MgAsSe2Br [C2/m, #12] / mTASK (remark: doubtful) / hole effective mass mh* harmonically averaged over directions 1.004 m_e
VMoN2 [P312, #149] / r2SCAN-L / formation energy per atom -0.85 eV atom⁻¹
In4N2PAs [Pm, #6], shear strain of +2.25% between the [010] and [001] directions / GGA-PBEsol / DOS within ~0.2 eV of EF 0.159 states/eV per atom / strain energy 1.053 meV/atom / shear component of the stress tensor 0.670 GPa
Ga3AlN4 [Cm, #8] / GGA-PBEsol (remark: without LO-TO splitting) / top zone-centre optical mode 851 cm-1